{"formula": "orthorhombic Y2LuAu5", "sg": "#38", "xc": "PET-OMAD-S (machine-learned potential)", "remark": "doubtful: the cell and its end members may not have kept one structure", "excess enthalpy over a mechanical mixture of P-62m Y3Au5 and P-62m Lu3Au5 [meV per atom]": 3.229}